Calculated properties

With hybrid DFT (HSE06), we obtain for the Al-Sr pair (Al_Hf–Sr_Hf) in baddeleyite-type HfO2 a net spin moment (charge -3) of 0 μB.

With hybrid DFT (HSE06), we obtain for the Ca-Be pair (Ca_Ga–Be_i) in wurtzite GaN in P6_3mc a net spin moment (charge +1) of 0 μB.

Calculations on Cl replacing C (Cl_C) in 4H-SiC with hybrid DFT (HSE06) (remark: another spin is within 0.1 eV) yield a net spin moment (charge +1) of 0 μB.